Computed values

formula; symmetry; case; theory; bulk modulus [GPa]; observed
rock salt lead monotelluride; Fm-3m; -; r2SCAN meta-GGA; 42; bulk modulus = 41 GPa (cubic, 293 K, polycrystal average from single-crystal data)
HfOs; Pm-3m; no spin; DFT (PBE); 223; -
ordered Cs1.5K0.5VO3F; P-3m1; -; r2SCAN+rVV10; 28; -
VO(PO4) (oxovanadium(V) phosphate); P4/nmm; -; r2SCAN+rVV10; 79; -
Sr2LaTaO6; P2_1/c; -; r2SCAN meta-GGA; 134; -
Pu2C3-type dicerium tricarbide; -; -; DFT (PBE); 115; -
Hf4NiCu; I422; -; r2SCAN meta-GGA; 134; -
SrEuAs2; P-62m; -; r2SCAN+rVV10; 47; -
Y2NiAu; Amm2; -; r2SCAN meta-GGA; 87; -
PbCdO3; R-3; -; r2SCAN+rVV10; 135; -
Cs2AgCuF8; Immm; -; r2SCAN+rVV10; 28; -
Li2ZrSiO5; P4/nmm; -; r2SCAN meta-GGA; 127; -